Computed values

We ran r2SCAN on the (310) surface of Nb5Te4 (space group I4/m) (ending in Te over Nb, Te and Nb) and found that its change in distance of the outermost Te atoms from the slab midplane on relaxation is 0.40 Å.